DFT results

squaric acid (C4H2O4); HSE06; calculated direct band gap: 4.35 eV; calculated band gap with SOC: 4.11 eV
K2GaI5 (I4mm); r2SCAN+rVV10 shifted to the HSE06 gap; ordinary refractive index at 589 nm: 2.34; refractive index along the c axis at 589 nm: 2.00
La3Pt2Sn4 (C2/m); r2SCAN; ⟨q_Bader⟩(La): 1.49 e; ⟨q_Bader⟩(Pt): -1.43 e; ⟨q_Bader⟩(Sn): -0.41 e
rhombohedral Li4Sn3Se8 (lithium tin selenide) (R-3m, No. 166); r2SCAN; E_above_hull: 36 meV/atom; atomization energy per atom: 3.24 eV atom⁻¹; mass per unit volume: 4.77 g/cm3; formation energy per atom including spin-orbit coupling: -0.817 eV atom⁻¹
AlB2-type TiB2 (P6/mmm, No. 191); r2SCAN; R at λ = 450 nm: 50 %; R at λ = 550 nm: 55 %; R at λ = 633 nm: 57 %; R at λ = 650 nm: 57 %
orthorhombic Er-Cu-Sn compound Er3Cu4Sn4 (Immm, No. 71); r2SCAN; R at λ = 450 nm: 49 %; R at λ = 550 nm: 47 %; R at λ = 633 nm: 48 %; R at λ = 650 nm: 49 %
monoclinic K2Cu2PdCl6 (potassium copper palladium chloride) (C2/m, No. 12); r2SCAN+rVV10; average Bader volume per K atom: 21.5 Å³; average Bader volume per Cu atom: 13.7 Å³; average Bader volume per Pd atom: 21.0 Å³; average Bader volume per Cl atom: 27.9 Å³
trigonal Co-Cu compound Co2Cu (P-3m1, No. 164); r2SCAN with spin–orbit coupling; μ_orb of Co (spins ∥ c): 0.075 μ_B; orbital contribution to the Co magnetic moment with spins oriented along the a axis: 0.074 μ_B